DFT results

- Cl-passivated Si(110), neutral Te atom on Si's site, in-plane supercell area 1.25 nm²: r2SCAN+rVV10 (remark: includes the strain of a crowded layer) mean Te–host bond length with Te in the top atomic layer 2.64 Å, ⟨d(Te–host)⟩ for Te in atomic layer 2 2.64 Å, avg. Te-host bond length (Te in atomic layer 3) 2.69 Å, mean Te-host bond length, fourth atomic layer 2.69 Å, average bond length between a Te atom in the sixth atomic layer and its host neighbors 2.68 Å, ⟨d(Te–host)⟩, top layer, site's Cl removed 2.58 Å